Y$_{2}$HfSnW$_{2}$O$_{12}$ in P2 | r2SCAN | bulk modulus B$_{0}$: 150 GPa
Mg$_{4}$Mo$_{6}$O$_{15}$ in Fmm2 | r²SCAN, at 0 K, by one route | spontaneous polarization: 32.2 μC cm⁻²
ZrHfScBa3O8F in P4mm, #99 | HSE06 | formation energy: -3.47 eV/atom
Li$_{13}$W$_{15}$N$_{28}$ in P$\bar{3}$ | r2SCAN | G: 117 GPa | elastic modulus (E): 295 GPa
B2 ScRh in Pm$\bar{3}$m | r2SCAN | spin polarization of the current (negative for minority spin): 0.00 % | minimum plasma frequency over all directions: 4.55 eV | ħω_p (largest principal component): 4.55 eV | product of bulk resistivity and electron mean free path: 17.4 10⁻¹⁶ Ω m² | (ρλ)_min (best transport axis): 17.4 10⁻¹⁶ Ω m² | resistivity–mean free path product along the least favorable axis: 17.4 10⁻¹⁶ Ω m²
Li$_{3}$Ti$_{3}$V$_{5}$Co$_{8}$Si$_{8}$ in R3m | r2SCAN | calculated smallest valence-to-conduction band separation at the same k-point: 0.88 eV
LaTiClF$_{6}$ in P6$_{3}$/mmc | HSE06 | calculated electronic band gap: 3.92 eV
(001) Pt$_{3}$Rh$_{6}$Se$_{16}$ surface in P2/m, another cut | r²SCAN+rVV10 | surface energy σ: 0.41 J/m²
In$_{2}$Se$_{5}$ in C2 | r²SCAN+rVV10 | formation energy: -0.44 eV/atom
(112) Ti$_{3}$TaN$_{2}$ surface in Cmcm | r2SCAN | surface energy σ: 2.66 J/m²
(100) Fe$_{2}$Al$_{3}$ surface in C2/m | r2SCAN | surface energy σ: 1.63 J/m²
Sr$_{2}$LaV$_{2}$O$_{7}$ in P4bm | r2SCAN | theoretical density: 5.80 g/cm^3 | formation energy with respect to competing phases: 2 meV per atom | cohesive energy: 6.22 eV/atom | total DOS at the Fermi energy: 0.14 per eV per atom